DFT results

compound	system	theory	remark	minimum W–Cl bond length [Å]	max. W-Cl bond distance [Å]	interatomic distance of the W-O bond (adsorbate to substrate) [Å]	vertical offset Δz from the highest non-H atom of the pre-adsorption surface [Å]
(2×2) phase of fcc-site O on Ir(111) at 1/4 ML coverage	W atom (bonded to 5 Cl, and to O of the surface) of intact adsorbed WCl5, coverage 0.98 per nm²	r2SCAN+rVV10	a bond of the surface opens	2.25	2.52	1.76	2.3